pristine Rh(111), surface Rh atom (bonded to 9 Rh, and to S of the adsorbate; 0.1 Å above the adsorbate-free surface's top heavy atom; one of 2 alike) beside reacted EtSH (split into C2H5S (on Rh) and H (on Rh)), at a coverage of 1.01/nm² by PBEsol ΔSCF on r2SCAN+rVV10 geometries (remark: its lab check passed, but had no case like this; other products may be lower) -> Rh 3d5/2 BE (vs. EF, one-point calibration to experiment) 307.02 eV, Rh 3d5/2 core-level shift with respect to the substrate line -0.20 eV